Computed values

* Ca12N4AsP3 in Pm, monoclinic: rev-vdW-DF2 hole mass (harmonic mean over directions) 0.396 m_e
* CdMgZn2O4 in Amm2, orthorhombic: RPBE+D3 hole mass (harmonic mean over directions) 0.574 m_e
* Sn4SSe7 in Pm, monoclinic: r2SCAN+D3(BJ)-ATM (remark: doubtful: the k-points may have missed a band edge, or a crossing of bands) hole mass (harmonic mean over directions) 0.469 m_e
* CdZn5S3Se3 in Cm, monoclinic: GLLB-SC hole mass (harmonic mean over directions) 0.437 m_e
* CsKGe2I6 in R3m: DFT-r2SCAN hole mass (harmonic mean over directions) 0.193 m_e, highest zone-centre vibration of the computed cell 172.2 cm⁻¹
* Be4TeSe3 in P-43m, cubic: PBEsol+D3 hole mass (harmonic mean over directions) 0.316 m_e
* SnGe2Si21 in Cmm2, orthorhombic: DFT-PBE (remark: doubtful: the gap is so narrow that the bands may be inverted) hole mass (harmonic mean over directions) 0.245 m_e
* Ga2AlAsSb2 in Imm2, orthorhombic: DFT-r2SCAN hole mass (harmonic mean over directions) 0.112 m_e
* YScInGaN4 in P2/m: DFT-PBEsol (remark: doubtful) hole mass (harmonic mean over directions) 0.658 m_e
* YSc7In4N12 in I4mm, tetragonal: DFT-r2SCAN (remark: doubtful) hole mass (harmonic mean over directions) 0.409 m_e
* Ag6AsPS8 in Pm, monoclinic: PBE+D3(BJ) hole mass (harmonic mean over directions) 0.899 m_e
* Zn2Cd3SSe2Te2 in Cm, monoclinic: GLLB-SC (remark: doubtful) hole mass (harmonic mean over directions) 0.513 m_e
* magnesium tantalate in Amm2, orthorhombic: PBE+U (remark: doubtful) hole mass (harmonic mean over directions) 3.329 m_e
* KNaNiF6 in F-43m, cubic: MS2 (remark: doubtful) hole mass (harmonic mean over directions) 3.918 m_e
* LaYScAlO6 in I-4, tetragonal: DFT-PBEsol hole mass (harmonic mean over directions) 1.105 m_e
* Nb2Br7Cl in Cm, monoclinic: PBE+D3(BJ) (remark: doubtful) hole mass (harmonic mean over directions) 6.589 m_e